[hybrid DFT (HSE06)] V_O+2H near the interface of a-SiO₂ on a-InGaZnO₄ (model 2), 0.5 Å into the amorphous InGaZnO4 from interface 2 (remark: one site in one model; shallow levels aren't counted; the passivant doesn't stay bonded at the defect; a nearby site is lower; a lower state of another sort isn't counted; includes a wider rearrangement of the stack): stable charge state at the VBM of amorphous InGaZnO₄ = 4 e, stable charge state at the CBM of amorphous InGaZnO₄ = 2 e
[hybrid DFT (HSE06)] O vacancy with added N near the amorphous Al₂O₃/amorphous InGaZnO₄ interface, 6.4 Å into the amorphous InGaZnO4 from interface 1 (remark: one site in one model; shallow levels aren't counted; the passivant doesn't stay bonded at the defect; includes a wider rearrangement of the stack): stable charge state at the VBM of amorphous InGaZnO₄ = 4 e, stable charge state at the CBM of amorphous InGaZnO₄ = -1 e